Formula  Symmetry  Method  Formation energy [eV/atom]
Cs₂RbCd₂Br₇  I4/mmm  r²SCAN+rVV10  -1.56
Cs₂MgSn₃Se₈  P2₁2₁2₁  r²SCAN+rVV10  -0.89
Mg₄AgIn₂  Cmmm  DFT-r2SCAN  -0.08
VPdAu₆  P4/mmm  DFT-r2SCAN  -0.06